Computed values

Within DD-PBE0 on HSE06 geometries, Zr in an interstitial position in elemental silicon-I (charge +2, spin 1, about C3v symmetry, nucleus: Si with 4 Si at 2.33 to 2.36 Å, 4.85 Å from the atom with the most spin, mean of 3 alike) (remark: the isotropic part lacks core polarization) is found to have a Si-29 contact hyperfine constant of -10.3 MHz and an anisotropic ²⁹Si hyperfine constant b (A∥ = a + 2b) of -0.79 MHz.